{"formula": "Ta", "sg": "Im-3m", "case": "under a constant hydrostatic pressure of 8 GPa, in tension along [111], other stresses relaxed, stress and strain counted from the hydrostatic state", "xc": "DFT-r2SCAN", "lateral strain in the [1-10] direction at 12.5% elongation [%]": -4.2, "lateral strain in the [1-10] direction at 15% elongation [%]": -4.8, "lateral strain in the [1-10] direction at 17.5% elongation [%]": -5.3, "lateral strain in the [1-10] direction at 20% elongation [%]": -5.8}
{"formula": "cobalt disilicide", "sg": "Fm-3m", "case": "fluorite-type structure, in compression along [111], other stresses relaxed", "xc": "DFT-r2SCAN", "remark": "past the first instability in r2SCAN", "lateral strain in the [1-10] direction at 8% axial compression [%]": 2.3, "lateral strain in the [1-10] direction at 10% axial compression [%]": 2.8, "lateral strain in the [1-10] direction at 12% axial compression [%]": 3.5, "lateral strain in the [1-10] direction at 14% axial compression [%]": 4.0, "lateral strain in the [1-10] direction at 16% axial compression [%]": 4.6, "lateral strain in the [1-10] direction at 18% axial compression [%]": 5.4}
{"formula": "aluminum nitride", "sg": "P63mc", "case": "periodically ordered alloy containing 1 Mg_Al per 8 Al lattice sites, wurtzite structure, neutral Al7MgN8 cell of symmetry P3m1, in tension along [0001], other stresses relaxed", "xc": "DFT-r2SCAN", "transverse strain ε⊥ orthogonal to [2-1-10] and the load under an applied tensile strain of 1% [%]": -0.2, "transverse strain ε⊥ orthogonal to [2-1-10] and the load under an applied tensile strain of 2.5% [%]": -0.5, "transverse strain ε⊥ orthogonal to [2-1-10] and the load under an applied tensile strain of 5% [%]": -1.0, "transverse strain ε⊥ orthogonal to [2-1-10] and the load under an applied tensile strain of 7.5% [%]": -1.3, "transverse strain ε⊥ orthogonal to [2-1-10] and the load under an applied tensile strain of 10% [%]": -1.5, "transverse strain ε⊥ orthogonal to [2-1-10] and the load under an applied tensile strain of 12.5% [%]": -1.7}
{"formula": "gallium nitride", "sg": "P63mc", "case": "periodically ordered alloy containing 1 Si_N per 8 N lattice sites, wurtzite structure, neutral Ga8N7Si cell of symmetry P3m1, in tension along [0001], other stresses relaxed", "xc": "DFT-r2SCAN", "lateral strain in the [2-1-10] direction at 10% elongation [%]": -1.4, "lateral strain in the [2-1-10] direction at 10.3% elongation [%]": -1.5, "lateral strain in the [2-1-10] direction at 12.5% elongation [%]": -1.2}
{"formula": "nickel monoaluminide", "sg": "Pm-3m", "case": "in compression along [100], other stresses relaxed", "xc": "DFT-r2SCAN", "lateral strain in the [010] direction at 0.8% axial compression [%]": 0.3, "lateral strain in the [010] direction at 2% axial compression [%]": 0.8, "lateral strain in the [010] direction at 4% axial compression [%]": 1.6, "lateral strain in the [010] direction at 6% axial compression [%]": 2.4, "lateral strain in the [010] direction at 8% axial compression [%]": 3.2, "lateral strain in the [010] direction at 10% axial compression [%]": 4.0}
{"formula": "Si", "sg": "Fd-3m", "case": "ordered alloy with Ga on 1 of 16 Si sites, neutral Si15Ga cell of symmetry F-43m, in tension along [111], other stresses relaxed", "xc": "DFT-r2SCAN", "transverse strain ε⊥ orthogonal to [1-10] and the load under an applied tensile strain of 1% [%]": -0.3, "transverse strain ε⊥ orthogonal to [1-10] and the load under an applied tensile strain of 2.5% [%]": -0.6, "transverse strain ε⊥ orthogonal to [1-10] and the load under an applied tensile strain of 5% [%]": -1.1, "transverse strain ε⊥ orthogonal to [1-10] and the load under an applied tensile strain of 7.5% [%]": -1.5, "transverse strain ε⊥ orthogonal to [1-10] and the load under an applied tensile strain of 10% [%]": -1.7, "transverse strain ε⊥ orthogonal to [1-10] and the load under an applied tensile strain of 12.5% [%]": -1.9}
{"formula": "barium titanate", "sg": "P4mm", "case": "tetragonal perovskite structure, in tension along [100], other stresses relaxed", "xc": "DFT-r2SCAN", "remark": "in r2SCAN the structure is unstable, or nearly so, even before it's strained", "transverse strain ε⊥ orthogonal to [010] and the load under an applied tensile strain of 15% [%]": -4.2, "transverse strain ε⊥ orthogonal to [010] and the load under an applied tensile strain of 17.5% [%]": -4.5, "transverse strain ε⊥ orthogonal to [010] and the load under an applied tensile strain of 20% [%]": -4.8, "transverse strain ε⊥ orthogonal to [010] and the load under an applied tensile strain of 22.5% [%]": -5.1, "transverse strain ε⊥ orthogonal to [010] and the load under an applied tensile strain of 25% [%]": -5.3, "transverse strain ε⊥ orthogonal to [010] and the load under an applied tensile strain of 27.5% [%]": -5.6}